First-principles data

| Compound | System | Functional | Remark | Fermi-referenced Ir 4f7/2 XPS binding energy calibrated to a single measured peak [eV] | Ir 4f7/2 chemical shift referenced to the substrate's own Ir 4f7/2 line [eV] | Initial-state component of the Ir 4f7/2 binding energy shift with respect to the substrate line [eV] | Final-state relaxation term in BE(Ir 4f7/2) − BE(substrate Ir 4f7/2) [eV] |
|---|---|---|---|---|---|---|---|
| Ir(111) slab with a p(2×2) array of O adatoms in threefold fcc positions (¼ monolayer) | surface Ir atom (bonded to 9 Ir, and to N of the adsorbate; 1.2 Å below the adsorbate-free surface's top heavy atom) beside reacted pyridine (split into C5H4N (on Ir and O) and H (on Ir)), θ = 0.98 nm⁻² | r²SCAN ΔSCF on r²SCAN+rVV10 geometries | its lab check passed, but had no case like this; other products may be lower | 60.59 | -0.22 | -0.33 | 0.11 |